Computed values

InGa<sub>4</sub>AlP<sub>6</sub> in R3 by r2SCAN+D4 → direction-averaged hole mass m<sub>h</sub> (harmonic mean) 0.307 m_0